According to r2SCAN, Sc6Sn2N [P-3m1] has an average volume per atom of 20 Å³ per atom.

At the LDA level, rock-salt PbSe [Fm-3m] (shear strain of +3.6% between the [001] and [110] directions) (remark: without LO-TO splitting) shows a maximum zone-center phonon frequency (no LO-TO splitting) of 50 cm-1. When unstrained PbSe (Fm-3m) is measured, the zone-centre TO phonon is 44 cm⁻¹ (300 K).